Simulation summary

- ScSbSeTe2, 2D form: r²SCAN ionization energy 5.17 eV
- GeSe, sheet, +4.8% uniaxial strain along a shortest lattice vector, other dimensions held: LDA ionization energy 5.05 eV
- lead tin sulfide (PbSnS2), 2D form, +0.75% biaxial strain in its plane: WC (remark: doubtful) ionization energy 4.91 eV
- WTe2, sheet: GGA-PBE ionization energy 4.69 eV
- BiSbSeTe2, 2D form: GGA-PBE ionization energy 5.29 eV
- CuCl (copper(I) chloride), 2D form: GGA-PBEsol ionization energy 5.40 eV
- tungsten molybdenum selenide (WMoSe4), 2D form: r²SCAN ionization energy 5.43 eV
- SnGeSe4, 2D form: GGA-PBE ionization energy 5.81 eV
- In2TeSe, 2D form, -1% biaxial strain in its plane: GGA-PBE (remark: doubtful) ionization energy 5.34 eV
- CdCl2 (cadmium chloride), 2D form, +2% uniaxial strain in its plane, at right angles to a shortest lattice vector: GGA-PBEsol ionization energy 7.89 eV
- SnPbSeTe, 2D form: GGA-PBE (remark: doubtful) ionization energy 4.28 eV
- SnSSe, 2D form: LDA (remark: doubtful) ionization energy 6.40 eV